H in an interstitial position (H_i) in CaZr(SO4)3 (R3c, rhombohedral) (in the growth that favours it most) was studied in r2SCAN with HSE06 band edges, where its defect formation energy E^f for a mid-gap Fermi level equals 0.76 eV.
Within r2SCAN+rVV10 with HSE06 band edges, a Fe dopant on a Mg site (Fe_Mg) in Mg2Ga2SeS4 (P-3m1, trigonal) is found to have a zero-phonon energy for electron capture at a centre of charge +1 of 0.74 eV, a reorganisation energy λ for electron capture by a centre of charge +1 of 0.32 eV, a mean energy of the phonons coupled to electron capture by a center of charge +1 of 33 meV, a lower bound to the Huang-Rhys S factor for electron capture at a centre in charge state +1 of 9.8, a classical CC-diagram barrier to nonradiative electron trapping by a defect of charge +1 of 0.14 eV and a luminescence peak if a centre of charge +1 captures an electron radiatively of 0.42 eV.
FeAuF6 (11-20) (R-3, rhombohedral) (F termination above F and F) was studied in r2SCAN+U, where its vertical relaxation of surface fluorine (negative towards the centre of the slab) equals -0.09 Å.
The Ga–Ga complex (Ga_Hf–Ga_Hf) in HfZrO4 (Pc, monoclinic) (an ordered alloy) was studied in HSE (remark: some electrons of Ga_Hf–Ga_Hf(-4) may be the host's own; shallow levels aren't counted), where its lower limit of the stable charge-state range equals -4 e.
A Sn dopant on an In site (Sn_In) in Sr3InRhO6 (R-3c, rhombohedral) was studied in r2SCAN with HSE06 band edges, where its ZPL position for hole capture by a center of charge 0 equals 2.29 eV, its Franck–Condon shift for hole capture at charge 0 equals 1.18 eV, its average phonon energy for hole capture in charge state 0 equals 53 meV, its HR factor S, lower limit (h⁺ capture, charge state 0) equals 22.2, its classical energy barrier for hole capture by multiphonon emission at charge 0 equals 0.26 eV and its Eem (radiative h⁺ capture, initial charge 0) equals 1.10 eV.
Within HSE, AlRhCl6 (C2, monoclinic) is found to have a calculated Eg (1L) of 3.74 eV.
GaTeCl (Pnnm, orthorhombic) was studied in r2SCAN+rVV10, where its exfoliation energy equals 15.5 meV Å⁻², its exfoliation energy per atom equals 62 meV/atom and its monolayer E_vac − E_VBM equals 6.81 eV.
Within r²SCAN, Hf2Co3Si4 (100) (Pbcn, orthorhombic) (half a layer of Co termination above Si) is found to have a vertical relaxation of surface cobalt (negative towards the centre of the slab) of -0.23 Å.
Within r²SCAN, the (01-11) surface of Ba5V5O14 (P-3m1) (ending in Ba over O, from the bulk band edges) is found to have an electron affinity (EA) of 1.8 eV.
Cl on O's site in Ge3O4 (P42/mbc) (site 8g at 0.33 0.83 0.25) was studied in r2SCAN with HSE06 band edges, where its emission bandwidth at 300 K for hole capture by a center of charge 0 equals 0.49 eV.
Within r²SCAN, VW2Mo5 (101) (I4/mmm, tetragonal) (VWMo2 termination above WMo3 and, on the other side, WMo3 termination above VWMo2) is found to have a mean E_surf of 3.17 J m⁻² and an average isotropic surface stress (positive = tensile) of 3.3 N/m.
Within r2SCAN+U+rVV10, a neutral O-site vacancy (V_O) in MnCl2·H2O (Pnma, orthorhombic) (O-rich) is found to have a ΔM_net of 0.0 μ_B.
Mg on Sm's site in Sm2O2(CN2) (P-3m1) was studied in r2SCAN with HSE06 band edges (remark: further charges may be stable), where its number of unpaired spins in the 0 charge state (4f electrons not counted) equals 1 and its number of unpaired spins in the -1 charge state (4f electrons not counted) equals 0.00.
A dilute Mn solute in ZrSn2 (Fddd, orthorhombic) was studied in r²SCAN (remark: it replaces Sn; with a chemical potential of -0.11 eV for the replaced atom), where its ΔH_sol (elemental solute reference) equals 0.81 eV.
A Cl dopant on an O site (Cl_O) in alpha-Hf(HPO4)2·H2O (site 4e at 0.27 0.72 0.77, in the growth that favours it most) was studied in r2SCAN+rVV10 with HSE06 band edges, where its defect formation energy E^f for a mid-gap Fermi level equals 1.72 eV.
A Mg dopant on a Cu site (Mg_Cu) in AgCuAl2S4 (I-42m, tetragonal) (in the growth that favours it most) was studied in r2SCAN with HSE06 band edges (remark: further charges may be stable), where its defect formation energy ΔHD,q (q = +1, EF = EV) equals -0.59 eV and its defect formation energy ΔHD,q (q = -1, EF = EV) equals 4.31 eV.